Be2CuInTe4 (I-42m) (on the lattice of Be2CuGaTe4) was studied in GAM, where its calculated direct gap Eg,dir equals 1.543 eV.

Within DD-RSH-CAM, Ca3PbS4 (P4/mmm, #123) (at 4 GPa) is found to have a calculated direct gap Eg,dir of 1.675 eV.

Cs3SO4H (P-43m, #215) was studied in DFT-HSE06, where its calculated direct gap Eg,dir equals 4.134 eV.

Within DFT-HSE06, SrBr2 (Fm-3m, #225) (on the lattice of BaBr2) is found to have a calculated direct gap Eg,dir of 5.328 eV.